Computed values

Task: estimate the DD-PBE0 + transition-state theory with r2SCAN prefactors result for an O vacancy in amorphous InGaZnO4 (cooled at 3 K/ps) (168-atom sample no. 1) (remark: a learned potential made the glass; not checked against measurements; the highest saddle's energy is only estimated).
Answer: log10 of the defect's diffusivity in cm²/s (at 100 °C, Fermi level at the conduction band minimum, with trapping at charge 0) -24.1, log10 of the defect's diffusivity in cm²/s (at 200 °C, Fermi level at the conduction band minimum, with trapping at charge 0) -18.7, log10 of the defect's diffusivity in cm²/s (at 300 °C, Fermi level at the conduction band minimum, with trapping at charge 0) -15.2 and log10 of the defect's diffusivity in cm²/s (at 400 °C, Fermi level at the conduction band minimum, with trapping at charge 0) -12.8